First-principles data

| crystal | case | theory | result |
|---|---|---|---|
| an isolated pair of neutral I and Hg atoms | lowest electronic state found | scalar-relativistic r2SCAN | highest occupied orbital energy (0.9 Å apart) -2.58 eV; highest occupied orbital energy (1 Å apart) -2.38 eV; highest occupied orbital energy (1.1 Å apart) -2.62 eV; highest occupied orbital energy (1.2 Å apart) -3.01 eV; highest occupied orbital energy (1.3 Å apart) -3.38 eV; highest occupied orbital energy (1.4 Å apart) -3.70 eV |
| free pair of neutral aluminum and strontium atoms | lowest of the calculated electronic states | scalar-relativistic r2SCAN | highest occupied orbital energy (0.2 Å apart) -2.74 eV; highest occupied orbital energy (0.25 Å apart) -5.06 eV; highest occupied orbital energy (0.3 Å apart) -5.02 eV; highest occupied orbital energy (0.35 Å apart) -4.52 eV; highest occupied orbital energy (0.4 Å apart) -3.41 eV; highest occupied orbital energy (0.45 Å apart) -2.68 eV |
| free pair of neutral aluminum and gold atoms | lowest of the calculated electronic states | scalar-relativistic r2SCAN | highest occupied orbital energy (0.6 Å apart) -6.13 eV; highest occupied orbital energy (0.7 Å apart) -5.66 eV; highest occupied orbital energy (0.8 Å apart) -4.88 eV; highest occupied orbital energy (0.9 Å apart) -4.38 eV; highest occupied orbital energy (1 Å apart) -5.10 eV; highest occupied orbital energy (1.1 Å apart) -4.41 eV |
| free pair of neutral cadmium and tungsten atoms | lowest of the calculated electronic states | scalar-relativistic r2SCAN | highest occupied orbital energy (1.5 Å apart) -3.78 eV; highest occupied orbital energy (1.6 Å apart) -3.68 eV; highest occupied orbital energy (1.8 Å apart) -3.70 eV; highest occupied orbital energy (2 Å apart) -3.99 eV; highest occupied orbital energy (2.2 Å apart) -4.14 eV; highest occupied orbital energy (2.4 Å apart) -4.22 eV |
| free pair of neutral rubidium and gold atoms | lowest of the calculated electronic states | scalar-relativistic r2SCAN | highest occupied orbital energy (2.4 Å apart) -4.30 eV |
| free pair of neutral germanium and hafnium atoms | lowest of the calculated electronic states | scalar-relativistic r2SCAN | highest occupied orbital energy (0.8 Å apart) -4.77 eV; highest occupied orbital energy (0.9 Å apart) -4.31 eV; highest occupied orbital energy (1 Å apart) -3.68 eV; highest occupied orbital energy (1.1 Å apart) -4.32 eV; highest occupied orbital energy (1.2 Å apart) -4.37 eV; highest occupied orbital energy (1.3 Å apart) -4.20 eV |
| free pair of neutral helium and sulfur atoms | lowest of the calculated electronic states | scalar-relativistic r2SCAN | highest occupied orbital energy (2 Å apart) -6.26 eV; highest occupied orbital energy (2.2 Å apart) -6.30 eV; highest occupied orbital energy (2.4 Å apart) -6.33 eV; highest occupied orbital energy (2.6 Å apart) -6.35 eV; highest occupied orbital energy (2.8 Å apart) -6.36 eV |
| free pair of neutral aluminum and zinc atoms | lowest of the calculated electronic states | scalar-relativistic r2SCAN | highest occupied orbital energy (1.8 Å apart) -4.36 eV; highest occupied orbital energy (2 Å apart) -4.11 eV; highest occupied orbital energy (2.2 Å apart) -3.90 eV; highest occupied orbital energy (2.4 Å apart) -3.74 eV |